| Crystal | Space group | Case | Functional | Remark | Local moment on the W atom (charge +5, in its PAW sphere) [μB] | Local moment on the W atom (charge +4, in its PAW sphere) [μB] |
|---|---|---|---|---|---|---|
| ordered inverse spinel zinc orthostannate | P4122 | interstitial W atom (W_i) | DFT (r2SCAN) | the spin is unsure; a lower state may be missing; the guest may have taken a host atom's site; this charge state isn't settled | 0.83 | 1.67 |